Simulation summary

Within optB88-vdW//r2SCAN+rVV10, the reaction Zr(NMe2)4 → C8H23N4Zr* + H* (by C-H scission, on the surface's metal atoms; Zr(NMe2)4 = tetrakis(dimethylamido)zirconium) at a full inhibitor layer of aniline (bound by aniline → C6H6N* + ½ H2; 4.5 per nm²) on bare TiN(100) surface (simulation cell cross-section 1.78 nm²) (remark: not checked against measurements; a higher saddle may lie on the way; an unconfirmed saddle) is found to have a transition-state energy (relative to the separated reactants) of 2.15 eV and a shift of the transition-state energy by the inhibitor (inhibited less uninhibited surface, each at its best site) of 4.14 eV.
the second transition state in the aqueous cleavage of the Si-O bond of SiF2-O in the ring SiF2O(SiH2O)4 (a cluster model of SiO2) by F⁻ (3 further explicit waters, etchant at 1 mol/L, associative path; at this point: Si-O forms) was studied in B3LYP-D4/C-PCM, where its Si-O distance (bond to the leaving group) equals 1.663 Å, its magnitude of the imaginary frequency equals 83 cm-1, its Si-O distance (forming bond) equals 2.900 Å and its angle between the forming bond and the bond to the leaving group equals 177 degrees.
Within r2SCAN with semicore states, an O atom (bonded to 1 In, 1 Ga and 1 Zn at 1.88 to 2.13 Å) in amorphous 1:4:1 indium-gallium-zinc oxide (melt-quench model no. 2, without defects) (remark: such values missed their lab check; a learned potential made the glass) is found to have a quadrupole coupling C_Q of ¹⁷O of 2.51 MHz.
An O atom (neighbours Ga at 1.90 Å (which has 4 O), Zn at 1.97 Å (3 O), Zn at 2.05 Å (4 O), Zn at 2.13 Å (4 O); 3.48 Å from the defect) at interstitial H (charge -1; as H on metal; nearest metals Zn at 1.7 Å, Zn at 1.9 Å, Zn at 2.3 Å, Zn at 2.8 Å and Zn at 3.0 Å) in Ga-Zn-O in the amorphous phase (Ga:Zn at. ratio 1:1) was studied in HSE06 ΔSCF on r2SCAN geometries (remark: not checked against measurements; a learned potential made the glass; usually not the lowest form at this charge; includes a lasting rearrangement of the glass; without the cell's charged background, about 0.2 eV higher per unit of positive charge), where its core-level O 1s binding-energy shift (relative to its element's mean in the defect-free film) equals 0.25 eV.
the aqueous cleavage of the Si-O bond of Si(OH)2-O in the ring Si(OH)2O(SiH2O)4 (a cluster model of SiO2) by HF2⁻ (associative attack at 1 molar etchant, with 3 more water molecules included explicitly) was studied in ωB97M-V/SMD//B3LYP-D4 (remark: this method missed its lab check; the change with temperature is unreliable), where its Gibbs energy barrier at 80 °C (largest rise from the reactants or any minimum reached first) equals 59.4 kJ/mol and its log10 of the Eyring rate per bond in s⁻¹ (80 °C, 1 mol/L of etchant) equals 4.1.
Within r²SCAN, Cu on Ta's site in amorphous TaC (mean over sites) (remark: not checked against measurements; a learned potential made the glass; some hops differ from the host atom's; only 1 site gave a value; sites were chosen for an easy hop of the host's atom) is found to have a binding energy to a neighbouring Ta vacancy (positive if they attract) of 0.11 eV.
S in place of one Si atom in the top plane of the Si-terminated MnP-type RhSi(011) surface (indices refer to a cell with b < a < c) was studied in rev-vdW-DF2 (remark: this method missed its lab check on pure metals; reference state: run without spin, though it may be magnetic), where its segregation energy (from the like site 4.2 Å deep, negative if this site is favored) equals -1.32 eV.
The reaction Si2H6(g) → SiH3* + SiH3* (dissociative adsorption) at two neighbouring top atoms (bare Si and bare Si) on H-covered Si(111) surface, apart from the reacting sites (periodic surface cell, 1.15 nm²) was studied in rev-vdW-DF2//r2SCAN+rVV10 (remark: not checked against measurements), where its adsorption energy before reaction (negative if bound) equals -0.36 eV and its reaction energy (from the separated reactants to the product) equals -2.82 eV.
(3-dimethylaminopropyl)dimethylindium adsorbed on bare amorphous InGaZnO4 (molecular adsorbate, areal density 0.86 nm⁻²) was studied in HSE06-D3//r2SCAN+rVV10 (remark: not checked against measurements; partly dissociated, with a bond stretched by over 18%; one small patch, and a learned potential made the glass; at best metastable, as a reacted form is lower in r2SCAN+rVV10), where its adsorption energy (negative if bound) equals -2.04 eV.
the gas-phase ligand-exchange reaction MoO2Br2 + Al(CH3)3 → MoO2(CH3)Br + Al(CH3)2Br was studied in ωB97M-V//ωB97X-D3(BJ) (remark: not checked against measurements), where its reaction enthalpy at 298 K equals -50.5 kJ/mol, its Gibbs energy of reaction at 100 °C and 1 bar equals -55.3 kJ/mol, its Gibbs energy of reaction at 200 °C and 1 bar equals -57.0 kJ/mol, its Gibbs energy of reaction at 300 °C and 1 bar equals -58.8 kJ/mol and its Gibbs energy of reaction at 400 °C and 1 bar equals -60.7 kJ/mol.
Within r2SCAN+rVV10, NO precursor or reactant on a fluorinated monoclinic HfO2(-111) surface with 18.3 fluorine atoms per nm² (molecular adsorbate, areal density 0.76 nm⁻²) (remark: the surface is metastable, as it has a lower form) is found to have a shortest bond from adsorbate N to surface Hf of 2.67 Å and a largest change in N-O bond length on adsorption of -0.011 Å.
RuCp2 adsorbed on Ru(0001) precovered with 3.8 NH per nm² (1.59 nm² cell) was studied in rev-vdW-DF2, where its longest Ru-C bond length within the adsorbate equals 2.20 Å and its longest C-C bond length within the adsorbate equals 1.44 Å.
Within DD-PBE0 on HSE06 geometries, S substituting for N (SN) in beta-Si3N4 (P63/m, #176) (charge -2, spin 1/2, on the N site with 3 Si at a mean 1.74 Å, about C1 symmetry, nucleus: Si with 3 N at 1.80 to 1.87 Å, 1 S at 2.22 Å and 1 Si at 2.44 Å, 2.87 Å from the atom with the most spin) (remark: this charge is never the stable one; the isotropic part lacks core polarization) is found to have an isotropic ²⁹Si hyperfine coupling a of -72.3 MHz and an axial ²⁹Si hyperfine coupling b (A∥ = a + 2b) of -10.0 MHz.
Within r2SCAN ΔSCF on r2SCAN+rVV10 geometries, a surface N atom (bonded to 4 Al; 2.6 Å below the surface's top heavy atom; one of 6 alike) of OH/H-terminated AlN(10-10) (one OH on each top-layer Al, one H on each top-layer N) (remark: its lab check passed, but had no case like this; the surface is metastable, as it has a lower form) is found to have a core-level N 1s binding energy (from the vacuum level, calibrated to one measured line) of 401.86 eV, a core-level N 1s binding-energy shift (relative to the substrate's own line) of 0.08 eV, an initial-state part of the N 1s shift (relative to the substrate's own line) of -0.11 eV and a final-state (screening) part of the N 1s shift (relative to the substrate's own line) of 0.19 eV.
Al(CH3CH(CH2)CH3)2(CH3) adsorbed on Al-terminated γ-TiAl(110) was studied in detailed balance with unit sticking on r2SCAN+rVV10//rev-vdW-DF2 (remark: the same calculation in rev-vdW-DF2 missed its lab check on binding energies; the slab's lower magnetic state isn't used), where its log10 of the desorption rate constant in s⁻¹ (200 °C) equals 5.6, its log10 of the desorption rate constant in s⁻¹ (300 °C) equals 8.1 and its log10 of the desorption rate constant in s⁻¹ (400 °C) equals 9.8.
Within PBEsol ΔSCF on r2SCAN+rVV10 geometries, an F atom (in a molecule with no bond to the surface; bonded to H; accepting 2 H bonds from O, donating an H bond to O) of intact adsorbed HF on α-cristobalite SiO2(101) with 4.9 single silanols per nm² (coverage 0.61 per nm²) (remark: its lab check passed, but had no case like this) is found to have a core-level F 1s binding energy (from the vacuum level of the adsorbate-free surface, calibrated to one measured line) of 692.45 eV.
Within transition-state theory on optB88-vdW//r2SCAN+rVV10, the reaction [C4H4N]* + MoO2Cl2 → Cl* + [C4H4N]MoO2Cl at a full inhibitor layer of pyrrole (bound by pyrrole + OH* → C4H4N* + H2O; 2.7 per nm²) on amorphous Al2O3 with 7.2 OH per nm² (1.11 nm² cell, gas at 10 Pa) (remark: not checked against measurements; one patch of a glass that a learned potential made; the slab has a lower form; with estimated vibrations) is found to have a log10 of the net rate per site in s⁻¹, ignoring competing reactions (250 °C) of -3.4, a log10 of the net rate per site in s⁻¹, ignoring competing reactions (400 °C) of -2.9 and a log10 of the net rate per site in s⁻¹, ignoring competing reactions (550 °C) of -2.6.
Within scalar-relativistic PBE0, an isolated neutral Nb–Mo atom pair (lowest-lying state found, classical elastic scattering, repulsive part of the interaction, vs. relative kinetic energy) (remark: not checked against measurements) is found to have a momentum-transfer cross section (at 100 eV) of 4.36 Å², a momentum-transfer cross section (at 300 eV) of 2.97 Å², a momentum-transfer cross section (at 1000 eV) of 1.72 Å² and a momentum-transfer cross section (at 3000 eV) of 0.904 Å².
the gas-phase dissociative ionization e⁻ + Mo(vinyl)F5 → MoF5⁺ + C2H3 + 2 e⁻ was studied in B2GP-PLYP-D3(BJ)//ωB97X-D3(BJ) (remark: not checked against measurements), where its thermochemical threshold energy at 0 K equals 11.45 eV.
Within LC-ωPBE-D3(BJ)/SMD//B3LYP-D4, the aqueous cleavage of the Ti-O bond of Ti(OH)3-OTi(OH)3 (a cluster model of TiO2) by HF with H3O⁺ (3 further explicit waters, etchant at 1 mol/L, its parts already together, a path on which the metal first binds the new group) (remark: this method missed its lab check; includes the metal's uptake of water; the metal may hold too few waters; forms with a further bridge, which can be much lower, were left out) is found to have a Gibbs energy of the reactant complex relative to the separated reactants (25 °C) of -20.3 kJ/mol, a Gibbs energy of the first transition state relative to the separated reactants (Ti-F forms and H transfer, 25 °C) of -15.7 kJ/mol, a Gibbs energy of the first intermediate relative to the separated reactants (with the bond whole and a new group other than water on the metal, 25 °C) of -60.0 kJ/mol, a Gibbs energy of the second transition state relative to the separated reactants (H transfer, 25 °C) of -30.0 kJ/mol, a Gibbs energy of the second intermediate relative to the separated reactants (with the bond whole and a new group other than water on the metal, 25 °C) of -34.4 kJ/mol and a Gibbs energy of the third transition state relative to the separated reactants (Ti-O breaks, 25 °C) of -12.5 kJ/mol.
Within optB88-vdW//rev-vdW-DF2, the reaction MoF5(g) + 5/2 CH3CH2OH(g) → Mo(s) + 5/2 CH3CHO(g) + 5 HF(g) (remark: this method missed its lab check, putting depositions too far uphill) is found to have an electronic reaction energy of 3.13 eV, a reaction free energy with each gas at 1 bar (200 °C) of 0.22 eV, a reaction free energy with each gas at 1 bar (300 °C) of -0.31 eV and a reaction free energy with each gas at 1 bar (400 °C) of -0.85 eV.
graphene-supported Au_6 cluster (lowest-energy structure found, unreacted with the surface) was studied in rev-vdW-DF2 (remark: the same calculation in r2SCAN+rVV10 missed its lab check), where its binding energy per atom against isolated adatoms (positive if bound) equals 1.74 eV, its energy per atom relative to the bulk metal equals 1.25 eV, its binding energy per atom against free atoms (positive if bound) equals 2.12 eV, its energy to split into adsorbed clusters of 4 and 2 atoms equals 2.14 eV and its energy to split into adsorbed clusters of 3 and 3 atoms equals 3.43 eV.
Within optB88-vdW//rev-vdW-DF2, the reaction Rh(hfac)(CO)2(g) + 1/2 BH3(g) → Rh(s) + 1/2 BH2OC(CF3)(CHC(CF3)(O))(g) + 1/2 Hhfac(g) + 2 CO(g) (Hhfac: hexafluoroacetylacetone (enol), hfac: hexafluoroacetylacetonate) (remark: this method missed its lab check, putting depositions too far uphill) is found to have an electronic reaction energy of 0.44 eV, a reaction free energy with each gas at 1 bar (200 °C) of -0.64 eV, a reaction free energy with each gas at 1 bar (300 °C) of -0.86 eV and a reaction free energy with each gas at 1 bar (400 °C) of -1.07 eV.
Within rev-vdW-DF2, the elementary step CHNH* → CNH* + H* on the Si-terminated (011) surface of PtSi (axes b < a < c) (remark: this method missed its lab check) is found to have an activation barrier from the adsorbed reactant of 1.49 eV.